First-principles data

crystal; space group; method; remark; B/G; longitudinal elastic wave velocity (vl) [km/s]; vt [km/s]; average elastic wave velocity vm [km/s]; Debye temperature [K]; κph,min [W m-1 K-1]
La3Mg7Ge4; C2/m, no. 12; DFT-r2SCAN; metallic, and in good metals electrons carry most of the heat; 1.40; 5.00; 3.03; 3.34; 349; 0.75
PbSb2O6-type CaSb2O6; P-31m, no. 162; DFT-r2SCAN; -; 1.92; 5.97; 3.31; 3.69; 462; 1.2
WFe4Pt5; P4/mmm; DFT-r2SCAN; metallic, and in good metals electrons carry most of the heat; 2.20; 4.79; 2.55; 2.85; 350; 0.94
Eu5Pt2; C2/c; DFT-r2SCAN; metallic, and in good metals electrons carry most of the heat; 2.31; 2.52; 1.32; 1.48; 140; 0.29
MgHfTi; P4/nmm, no. 129; DFT-r2SCAN; metallic, and in good metals electrons carry most of the heat; 1.68; 4.21; 2.43; 2.69; 292; 0.67
Y8AuSe4S3; R-3m, no. 166; DFT-r2SCAN; metallic, and in good metals electrons carry most of the heat; 1.93; 4.82; 2.67; 2.97; 310; 0.69
La3Sc5O12; Ia-3d, no. 230; DFT-r2SCAN; -; 2.15; 6.70; 3.59; 4.01; 492; 1.3
Pd3Zn2; P4/mmm; DFT-r2SCAN; metallic, and in good metals electrons carry most of the heat; 2.94; 4.75; 2.30; 2.58; 318; 0.89
LaY3; P6_3/mmc, no. 194; DFT-r2SCAN; metallic, and in good metals electrons carry most of the heat; 1.53; 3.75; 2.21; 2.45; 222; 0.42
Cr2Zn2Al7; C2/m, no. 12; DFT-r2SCAN; metallic, and in good metals electrons carry most of the heat; 1.45; 6.55; 3.93; 4.34; 525; 1.3
GaPO3Se; P1, no. 1; DFT-r2SCAN; -; 1.36; 3.99; 2.43; 2.69; 307; 0.72
In3SbO7; Cmcm, no. 63; DFT-r2SCAN; -; 2.42; 6.26; 3.23; 3.62; 468; 1.3
ZrV2Te6; C2/m, no. 12; r2SCAN+rVV10; metallic, and in good metals electrons carry most of the heat; 1.81; 2.90; 1.64; 1.82; 180; 0.38
Ca2PtSn; P2_1/m, no. 11; DFT-r2SCAN; metallic, and in good metals electrons carry most of the heat; 3.83; 3.13; 1.38; 1.56; 154; 0.36
SnF4; I41/a; DFT-r2SCAN; -; 2.45; 4.40; 2.26; 2.53; 331; 0.96
Sc7Rh2Se2; Imm2, no. 44; DFT-r2SCAN; metallic, and in good metals electrons carry most of the heat; 2.20; 5.32; 2.83; 3.16; 346; 0.82
C6H10O6; C2, no. 5; r2SCAN+rVV10; -; 2.01; 4.41; 2.41; 2.69; 391; 1.2
Sr4Pd3Ge; Pmm2, no. 25; DFT-r2SCAN; metallic, and in good metals electrons carry most of the heat; 2.58; 3.27; 1.65; 1.86; 181; 0.39
CrPt2Cu; P4/mmm, no. 123; DFT-r2SCAN; metallic, and in good metals electrons carry most of the heat; 2.29; 4.67; 2.45; 2.75; 339; 0.92
Ca2In5Sn; Pbam; DFT-r2SCAN; metallic, and in good metals electrons carry most of the heat; 2.07; 3.40; 1.84; 2.05; 207; 0.45
Ba2Ti13O22; P2_1, no. 4; r2SCAN+U; -; 1.90; 7.37; 4.10; 4.57; 601; 1.7
ZrCuSi; I4/mmm, no. 139; DFT-r2SCAN; metallic, and in good metals electrons carry most of the heat; 1.53; 6.60; 3.90; 4.32; 515; 1.3
MnAuAl; P6_3/mmc, no. 194; DFT-r2SCAN; metallic, and in good metals electrons carry most of the heat; 2.17; 4.47; 2.39; 2.67; 316; 0.82
La2MgWO6; P-1, no. 2; r2SCAN+U; -; 2.87; 5.43; 2.65; 2.98; 380; 1.1